PET-OMAD-S (machine-learned potential) run on Ca3Cd2 (space group Immm, no. 71) finished: bulk elastic modulus = 29 GPa
HSE12s run on Rb2AuBr (space group P4/mmm, no. 123) finished: calculated Eg^dir = 2.832 eV
LDA run on FeCo2Pb (space group Fm-3m, no. 225), constrained to the FeCo2Ge lattice finished: DOS within ~0.2 eV of EF = 1.629 states/eV per atom, mean Fermi velocity ⟨vF⟩ = 1.760 10⁵ m/s, spin polarization around the Fermi energy = -72.38 %, maximum spin magnetic moment on a single atom = 2.324 Bohr magnetons
r²SCAN run on HfZrSn (space group I4mm, no. 107), constrained to the HfNbSn lattice finished: room-temperature resistivity = 34.3 uOhm cm